| crystal | system | functional | remark | ε(+2/+1) − E_VBM, a-HfO2 [eV] | ε(0/-1) − E_VBM, a-HfO2 [eV] | ε(-1/-2) − E_VBM, a-HfO2 [eV] |
|---|---|---|---|---|---|---|
| missing O atom with 2 H atoms added, near the boundary of amorphous HfO2 on amorphous SiO2 | 2.7 Å from interface 1 on the amorphous HfO2 side | DFT-HSE06 | one site in one model; a metastable level; the glass itself may hold the carrier; this method missed its lab check | 4.68 | 5.08 | 4.63 |